Calculated properties

CCOH adsorbed on the Ru(0001) surface by RPBE//rev-vdW-DF2 (remark: the same calculation in rev-vdW-DF2 missed its lab check) => E_form (ref. CH₄(g), H₂O(g), H₂(g)) 3.42 eV
Ni(NO)* on Ni/Si-terminated NiSi(111) by r2SCAN+rVV10//rev-vdW-DF2 (remark: the same calculation in rev-vdW-DF2 missed its lab check; some starts fell apart, so it may be short-lived) => formation energy referenced to solid Ni and gas-phase NH₃, H₂O and H₂ 1.85 eV
SiOC(CF₃)(CHC(CF₃)(O))(ads) on Rh(211) by optB88-vdW//rev-vdW-DF2 (remark: the same calculation in rev-vdW-DF2 missed its lab check) => E_f vs. H₂O(g), CH₄(g), SiH₄(g), HF(g) and H₂(g) 5.07 eV
CH3C(CH)CH3 adsorbed on Cu(111) by r2SCAN+rVV10//rev-vdW-DF2 (remark: the same calculation in rev-vdW-DF2 missed its lab check) => energy of formation from CH₄(g) and H₂(g) 3.81 eV
hydrogen adatom on SiCl-precovered molybdenum (321) (5.4 × 10¹⁴ SiCl per cm²), surface cell area 1.11 nm² by rev-vdW-DF2 (remark: this method missed its lab check on clean surfaces; an adsorbed state may be short-lived; the layer is metastable) => formation energy relative to H₂(g) -0.61 eV, ΔE_ads relative to the clean surface (positive = weaker adsorption) 0.16 eV
N on O's site in amorphous InGaZnO4 (cooled at 3 K/ps), at an O site originally bonded to Ga at 1.84 Å, Ga at 1.86 Å, In at 2.20 Å, Fermi level at the conduction band minimum, against ½N2 and ½O2 by HSE (remark: a learned potential made the glass; not checked against measurements, and a related check on crystals missed; one site in one model; includes a lasting rearrangement of the glass) => formation energy of the defect in the +1 charge state 5.91 eV
F on O's site in amorphous In-Ga oxide (In:Ga = 3:1), mean over sites, Fermi level at the conduction band minimum, against ½F2 and ½O2 by HISS (remark: a learned potential made the glass; not checked against measurements; some sites trap no further electrons) => formation energy of the defect in the +1 charge state -0.75 eV
F on O's site in amorphous In-Ga-Zn oxide (In:Ga:Zn = 4:2:3), at an O site originally bonded to Zn at 1.92 Å, Zn at 1.99 Å, Zn at 2.00 Å, In at 2.17 Å, Fermi level at the conduction band minimum, against ½F2 and ½O2 by HISS (remark: a learned potential made the glass; not checked against measurements; one site in one model) => formation energy of the defect in the +1 charge state -0.69 eV
N dopant at the O site of amorphous In-Ga-O with cation ratio In:Ga = 1:2, O site originally coordinated by three Ga (1.90, 1.90, 1.97 Å) and one In (2.54 Å), EF at the CBM, referenced to ½N₂ and ½O₂ by DD-PBE0 (remark: a learned potential made the glass; not checked against measurements, and a related check on crystals missed; one site in one model) => formation energy of the defect in the +1 charge state 6.32 eV, formation energy of the defect in the -1 charge state 2.49 eV
CCHCHC adsorbed on Ir(111) precovered with 3.9 O per nm², 1.03 nm² cell by rev-vdW-DF2 (remark: this method missed its lab check on clean surfaces) => energy of formation from CH₄(g) and H₂(g) 4.22 eV, ΔE_ads relative to the clean surface (positive = weaker adsorption) 0.46 eV
SiF3 adsorbed on Si-terminated C54-TiSi2(111) by r2SCAN+rVV10//rev-vdW-DF2 (remark: the same calculation in rev-vdW-DF2 missed its lab check) => E_form (ref. HF(g), SiH₄(g), H₂(g)) -4.60 eV
CH₃NHCH/δ-Ni₂Si(100) (Ni-terminated, axes b < a < c) by RPBE//rev-vdW-DF2 (remark: the same calculation in rev-vdW-DF2 missed its lab check) => E_form (ref. CH₄(g), NH₃(g), H₂(g)) 2.81 eV
OSiO adsorbed on Ru/Si-terminated CsCl-type RuSi(110) by optB88-vdW//rev-vdW-DF2 (remark: the same calculation in rev-vdW-DF2 missed its lab check; the surface itself rearranges; a pose that displaces a surface atom is lower) => E_form (ref. H₂O(g), SiH₄(g), H₂(g)) -2.02 eV
HCO* on Si-terminated Mo₃Si(110) by r2SCAN+rVV10//rev-vdW-DF2 (remark: the same calculation in rev-vdW-DF2 missed its lab check) => E_form (ref. CH₄(g), H₂O(g), H₂(g)) 1.80 eV
acac adsorbed on Al-terminated θ-CuAl2(001), acac: acetylacetonate by optB88-vdW//rev-vdW-DF2 (remark: the same calculation in rev-vdW-DF2 missed its lab check; the surface itself rearranges) => E_form (ref. CH₄(g), H₂O(g), H₂(g)) 2.19 eV
carbon interstitial (C_i) in the vicinity of the SiO₂–4H-SiC(1-100) interface, 5.7 Å into the amorphous SiO2 from interface 1, bonded to 1 O + 1 Si at charge +2, bonded to 1 O + 2 Si at charge -2, Fermi level at the VBM of 4H-SiC, against graphite by r²SCAN (remark: one site in one model; a lower electronic state wasn't relaxed; includes a wider rearrangement of the stack; the defect moves or rebonds away from this site; not checked against measurements) => formation energy, charge state -2 10.69 eV
N_O in amorphous In-Ga-Zn-O (In:Ga:Zn = 2:3:1), at an O site originally bonded to Ga at 1.86 Å, In at 2.05 Å, Ga at 2.23 Å, Fermi level at the conduction band minimum, against ½N2 and ½O2 by HSE (remark: a learned potential made the glass; not checked against measurements, and a related check on crystals missed; a single hole may be bound too weakly; one site in one model; may include the glass's own relaxation) => formation energy of the defect in the 0 charge state 4.50 eV
CH₂N on the silicon-terminated PtSi(011) surface, Miller index referred to axes b < a < c by rev-vdW-DF2 (remark: this method missed its lab check) => E_form (ref. CH₄(g), NH₃(g), H₂(g)) 1.27 eV
Me-amd adsorbed on Ni(111), Me-amd: N,N'-dimethylacetamidinate by RPBE//rev-vdW-DF2 (remark: the same calculation in rev-vdW-DF2 missed its lab check) => E_form (ref. CH₄(g), NH₃(g), H₂(g)) 5.42 eV
SiBrI2 adsorbed on Si-terminated tetragonal WSi2(112) by RPBE//rev-vdW-DF2 (remark: the same calculation in rev-vdW-DF2 missed its lab check) => ΔE_form (ref. HBr(g), SiH₄(g), HI(g), H₂(g)) -2.22 eV
near-interfacial V_O in an amorphous Al₂O₃/InGa₃Zn₂O₈ bilayer, both layers amorphous, 4.9 Å from interface 1 in a-InGa₃Zn₂O₈, coordinated by 1 Ga, 1 In and 1 Zn, EF at the a-InGa₃Zn₂O₈ VBM, chemical potential referenced to O₂ molecules by HISS (remark: one site in one model; not checked against measurements) => formation energy, charge state +1 0.50 eV, formation energy, charge state 0 3.81 eV
near-interfacial V_O in an amorphous SiO₂/InGaZnO₄ bilayer, both layers amorphous, 3.0 Å from interface 2 in a-SiO₂, coordinated by 2 Si, EF at the a-InGaZnO₄ VBM, chemical potential referenced to O₂ molecules by r²SCAN (remark: one site in one model; not converged with the cell's size; not checked against measurements) => formation energy, charge state +2 -0.31 eV
F_O in amorphous In-Ga-Zn-O (In:Ga:Zn = 1:4:1), O site, d(O–Ga) = 1.83, 1.87 Å and d(O–In) = 2.25 Å in the pristine structure, EF = E_CBM, chemical potentials from ½F₂ and ½O₂ by HSE06 (relaxed in HSE06) (remark: a learned potential made the glass; not checked against measurements; one site in one model) => formation energy of the defect in the +1 charge state -0.18 eV
Ti(N(CH3)2)3Cp(NH) adsorbed on N/Ti-terminated TiN(100) by r2SCAN+rVV10//rev-vdW-DF2 (remark: the same calculation in rev-vdW-DF2 missed its lab check) => formation energy referenced to solid Ti and gas-phase CH₄, NH₃ and H₂ 8.71 eV